| Compound | Space group | Case | Method | Remark | Result |
|---|---|---|---|---|---|
| gaseous PBr3 | - | name: phosphorus tribromide | r²SCAN-D4//ωB97X-D3(BJ) | not checked against measurements | adiabatic ionization energy 9.11 eV; vertical electron affinity 0.43 eV; adiabatic electron affinity 1.85 eV; anion vertical detachment energy 3.43 eV |
| (01-12) InF3 | - | reaction In* + 3 F* + Si(CH3)3(OCH3)(g) → In vacancy + InF2(OCH3)(g) + SiF(CH3)3(g) at a top In atom (originally bonded to 6 F), in-plane supercell area: 1.17 nm2 | HSE06-D3(BJ)//r²SCAN+rVV10 | r2SCAN+rVV10 missed its lab check on which materials etch | overall reaction energy per atom removed 4.63 eV |
| F-doped In2O3 (Ia-3, 4.17% of O sites substituted, 1.9×10²¹ cm⁻³) | - | periodic dopants in charge state q = 0, undoped lattice parameters from r2SCAN, w/o SOC | LAK on r²SCAN geometries | not checked against measurements | Fermi level above the conduction band edge (undoped host with as many electrons in jellium) 1.660 eV |
| SiH2(NMe2)2 adsorbed on amorphous SiO2 with 4.1 OH per nm² | - | coverage 0.69 per nm², intact | r²SCAN+rVV10 | one small patch, and a learned potential made the glass; the surface is metastable, as it has a lower form | deformation energy of the surface 0.31 eV; deformation energy of the adsorbate 0.22 eV; interaction energy of the deformed adsorbate and surface -1.56 eV; nonlocal dispersion term of the adsorption energy -0.43 eV |
| La3 Sn7 | Cmmm, no. 65 | geometry optimized at the r²SCAN level, axis convention a < c < b | HSE06 | - | ballistic conductance per area (across the (111) plane) 0.320 ×10¹⁵ S/m² |
| SiCl4 adsorbed on fluorinated MgO(111), with 13.1 bridging F per nm² | - | not dissociated, surface concentration 1.09E14 cm-2 | r²SCAN+rVV10 | - | shortest nonbonded distance from adsorbate Cl to surface Mg 3.84 Å; largest change in Si-Cl bond length on adsorption 0.001 Å |
| entrance-channel complex of the gas-phase BCl3 + SiH3 → BCl2 + SiH3Cl abstraction | - | total electron spin 1/2 | ωB97X-D3(BJ) | - | entropy at 298 K and 1 bar relative to the separated reactants -143.6 J/(mol K); B-Si distance (additional bond between the two reactants) 2.24 Å; B-Si Mayer bond order (additional bond between the two reactants) 0.53; total Hirshfeld charge on the first reactant's atoms -0.15 e; net spin population on the first reactant's atoms 0.59 |
| InGaZnO4 (amorphous, quench rate = 3 K/ps) | - | In atom (with a share of the trapped electrons; neighbours O at 2.16, 2.22, 2.24, 2.27 and 2.36 Å; nearest metal Ga at 2.76 Å; 4.39 Å from the defect) at interstitial H (charge -1; as a hydroxyl; nearest metals Zn at 2.3 Å, Zn at 2.5 Å, In at 2.6 Å, In at 2.6 Å and Ga at 3.0 Å) | r2SCAN | not checked against measurements; a learned potential made the glass; it may ionize in a larger cell; metals trap two of the electrons, and in HSE06 such forms are almost never as stable as charge +1; without the cell's charged background, about 0.2 eV higher per unit of positive charge; with the core hole its sign may differ | initial-state In 1s binding-energy shift (relative to its element's mean in the defect-free film) -0.41 eV; initial-state In 1s binding-energy shift (relative to the same atom without the defect) -0.01 eV |
| gaseous acnac | - | name: the neutral radical of the 4-methylamino-3-penten-2-onato ligand | ωB97M-V without VV10//ωB97X-D3(BJ) | - | dipole moment 1.33 D |
| gas-phase reaction HCOF⁻ → CHF + O⁻ | - | - | ωB97M-V//ωB97X-D3(BJ) | not checked against measurements; the ion is at best metastable | dissociation energy at 0 K 5.88 eV |
| uncovered (0001) face of cobalt | - | C atom (in C6H5S; bonded to H and 2 C) of reacted PhSH (split into C6H5S (on Co) and H (on Co)), 1.19 nm⁻² coverage | PBEsol ΔSCF on r²SCAN+rVV10 geometries | not checked against measurements; other products may be lower | core-level C 1s binding-energy shift (relative to C bonded to H and 2 C in gaseous PhSH, 1.39 and 1.39 Å from its heavy neighbours, after adding the adsorbate-free surface's work function) -0.38 eV |
| amorphous In-Ga-Zn-O (In:Ga:Zn = 2:3:1) | - | Ga atom (bonded to 5 O at 1.86 to 2.04 Å), non-defective cell, melt-quench realization 2 | LAK on r²SCAN geometries | such values missed their lab check; a learned potential made the glass | quadrupole coupling C_Q of ⁷¹Ga 15.4 MHz |
| P(CF3)2⁻ + CF3 channel of dissociative attachment to P(CF3)3 in the gas phase | - | - | B2GP-PLYP-D3(BJ)//ωB97X-D3(BJ) | not checked against measurements | thermochemical threshold energy at 0 K 0.08 eV |
| (Y, Ti)-codoped ZrO2 in the antipolar Pbca structure (12.5% and 6.25% cation substitution, respectively, with compensating vacancies at 3.12% of O sites) | - | relaxed lattice parameters and positions (zero stress), one Zr26Y4Ti2O62 SQS, no configurational averaging | r²SCAN+rVV10 | - | effective coordination number of O 3.3; mean bond length of O 2.132 Å |
| dissociation step Mo(NH2)F(ad) → MoF(ad) + NH2(ad) on β-Mo2N(001) with mixed Mo/N termination | - | - | r²SCAN+rVV10//rev-vdW-DF2 | this method puts whole depositions too far uphill | reaction energy (each species adsorbed separately) 0.60 eV |
| a-In-Ga-O (cation ratio In:Ga = 1:1) | - | O atom (neighbours Ga at 1.90 Å (which has 4 O), Ga at 1.96 Å (4 O), In at 2.27 Å (5 O), In at 2.32 Å (5 O); 2.5 Å from the defect) at an O vacancy (charge +2; the missing O was bonded to 1 In and 2 Ga; nearest metals In at 2.1 Å, Ga at 2.2 Å, Ga at 2.3 Å, Ga at 2.7 Å and Ga at 3.2 Å), broadened by 1 eV, energy scale aligned to the experimental peak of ZnO | LAK with a full core hole on r²SCAN geometries | not checked against measurements; a learned potential made the glass; includes a lasting rearrangement of the glass | peak cross-section of the O K-edge absorption (1st of 2 peaks) 1.13 Mb; peak cross-section of the O K-edge absorption (2nd of 2 peaks) 0.82 Mb |